Simulation summary

r²SCAN predicts that PdSb2O6 [P42/mnm] has a vibrational free energy (50 K) of 70 meV/atom, a vibrational free energy (100 K) of 68 meV/atom, a vibrational free energy (200 K) of 60 meV/atom, a vibrational free energy (298 K) of 45 meV/atom, a vibrational free energy (600 K) of -37 meV/atom and a vibrational free energy (1000 K) of -200 meV/atom. r²SCAN+rVV10 predicts that WTeSe [P-3m1] has a vibrational free energy (50 K) of 30 meV/atom, a vibrational free energy (100 K) of 26 meV/atom, a vibrational free energy (200 K) of 7 meV/atom, a vibrational free energy (298 K) of -23 meV/atom, a vibrational free energy (600 K) of -158 meV/atom and a vibrational free energy (1000 K) of -397 meV/atom. r²SCAN predicts that Tl2Cu2NpS4 [C2/m] has a vibrational free energy (50 K) of 25 meV/atom, a vibrational free energy (100 K) of 18 meV/atom, a vibrational free energy (200 K) of -9 meV/atom, a vibrational free energy (298 K) of -46 meV/atom, a vibrational free energy (600 K) of -205 meV/atom and a vibrational free energy (1000 K) of -475 meV/atom. r²SCAN gives BaAl2Ti2O8 [P-3] a vibrational free energy (50 K) of 76 meV/atom, a vibrational free energy (100 K) of 74 meV/atom, a vibrational free energy (200 K) of 64 meV/atom, a vibrational free energy (298 K) of 47 meV/atom, a vibrational free energy (600 K) of -38 meV/atom and a vibrational free energy (1000 K) of -205 meV/atom.